crystal & case & theory & remark & distance of closest approach at 1000 eV [angstrom] & distance of closest approach at 3000 eV [angstrom] \\
\hline
isolated V⁰–Zn⁰ atom pair & collision: head-on, energy: CM frame, electronic state: lowest found & scalar-relativistic Hartree-Fock & not checked against measurements & 0.523 & 0.3648 \\
isolated Ni⁰–Bi⁰ atom pair & collision: head-on, energy: CM frame, electronic state: lowest found & scalar-relativistic LDA & not checked against measurements & 0.670 & 0.4924 \\